Q: What does a tunnelling model on r2SCAN (VASP, relaxed, spin orbit: False) give for indium replacing silicon at site 2 (surrounded by 1 Ti and 4 Si) in atomic plane 2 of sample 3 of an amorphous Ti0.50Si0.50 contact on silicon?
A: The log10 of the contact resistivity in Ω cm² is -8.66.

Q: What does the mean of r2SCAN and BEEF-vdW give for an oxygen adlayer on an Ag(111) slab at +2% strain with the second metal layer replaced by Au?
A: The O adsorption energy at 1/4 ML is -0.549 eV, the upright O vibration at 1/4 ML is 348 cm⁻¹ and the energy of swapping the top two layers under oxygen is 0.11 eV/atom.

Q: What does PET-MAD (a learned potential) give for variant 2 of the Ru (10-13) GB with S replacing the host atom at the large-volume site?
A: The segregation energy per defect is 0.116 eV, the boundary energy is 0.999 J/m² and the excess volume is 0.782 Å.

Task: estimate the PET-MAD (a learned potential) result for the F hop via Si³⁺-O-Si⁴⁺ at the Si(111)–SiO2 interface (model A, crossing site 22, ∠Si-O-Si = 141°, ε = -2.4%, q = -1).
Answer: formation energy relative to the atom in crystalline Si and a host with the same charge -1.58 eV and migration barrier 2.72 eV

Q: What does PET-MAD (a learned potential, grain ang: 16, relaxed ang: 11) give for the copper Σ5(210) boundary with an interstitial sulfur impurity at site #1?
A: The segregation energy per defect is -1.02 eV, the boundary energy is -0.16 J/m² and the excess volume is 1.26 Å.

Q: What does r2SCAN give for antimony incorporated in the film on the silicon site surrounded by 7 titanium and 3 silicon atoms (site 4) in sample 3 of silicon contacted with amorphous Ti0.50Si0.50?
A: The volume added by the dopant is 8.54 Å³, the energy left once the dopant is taken out is 0.00060 eV and the volume change left once the dopant is taken out, in size is 0.19 Å³.

Task: estimate the r2SCAN (VASP, relaxed) result for the In_Si defect coordinated to 1 Ge and 3 Si at site 1 in plane 2 of Si0.5Ge0.5/a-Ti0.33(Si,Ge)0.67 junction sample 4.
Answer: segregation energy from the bulk -1.01 eV, shift of the electron barrier 0.229 eV and volume added by the dopant 8.11 Å³

Task: estimate the r2SCAN result for the W Σ5(310) GB with interstitial Si (site 2) and interstitial C (site 3) in a 3× supercell.
Answer: segregation energy per defect -1.28 eV, boundary energy 1.52 J/m², excess volume 0.632 Å and specific resistance 1.486 fΩ m²